Calculated properties

## Y₃CNS (P3m1, #156)
hybrid DFT (HSE06) results
calculated minimum vertical gap between the valence and conduction bands: 0.79 eV
ρ: 5.15 g cm⁻³
E_compound − E_competing phases: 57 meV/atom

## ordered Ga₀.₂Al₀.₈As (I-4, #82)
hybrid DFT (HSE06) results
calculated band gap: 2.07 eV

## Cu2Hg2Cd2In2SnS9 (P1)
r2SCAN+rVV10 results
magnetization M: 0.00 Bohr magnetons per atom

## NaScS2 (R-3m), temperature: 300, grain: 20
r2SCAN+rVV10 results
lattice contribution to the c-axis thermal conductivity at 300 K from Boltzmann transport theory at the r2SCAN level: 3.81 W m-1 K-1

## ZnCu₄ (I4/m, #87)
DFT (r2SCAN) results
magnetization M: 0.00 Bohr magnetons per atom

## AlSr₂GeO₆ (Fm-3m, #225)
DFT (PBEsol) results
ΔHf: -2.54 eV/atom

## PtW (Pmma, #51)
DFT (r2SCAN) results
shear modulus μ: 159 GPa
tensile modulus: 410 GPa

## SnHgS (10-2) surface (P2₁/m, #11)
r2SCAN+rVV10 results
surface energy: 0.28 J/m^2

## Nb₂TaNaO₅F₆ (C2/c, #15)
r2SCANh results
remark: without LO-TO splitting
ω_max(Γ): 897 1/cm

## Mg2SnS2Cl4 (P-3m1)
r2SCAN+rVV10 results
shear modulus μ: 17 GPa
tensile modulus: 41 GPa

## B₂O₃-I
strained cells' levels (r2SCAN, without spin-orbit coupling) results
electron DP constant: 1.7 eV

## Cd₂MgYBaLiSb₄ (P2₁/m, #11)
DFT (r2SCAN) results
volume: 29.6 Å³ per atom

## MgCu₂SiTe₄ (I-42m, #121)
r2SCAN+rVV10 results
volume: 27.4 Å³ per atom

## Al₄RhSrSi₂ (R-3m, #166)
r2SCAN, with independent particles results
film k at 365 nm: 2.50
film refractive index at 365 nm: 2.45

## AgMgF5 (P-1)
DFT (r2SCAN) results
shear modulus μ: 23 GPa
tensile modulus: 58 GPa

## RbInP (C2/m)
r2SCAN+rVV10 results
calculated band gap: 0.91 eV